Computed values

Crystal & Theory & Remark & Minimum Re-Re separation [Å] \\
\hline
[1-100] symmetric tilt grain boundary with (11-27) boundary plane in hcp Re & r²SCAN & may depend on the cell's size & 2.45 \\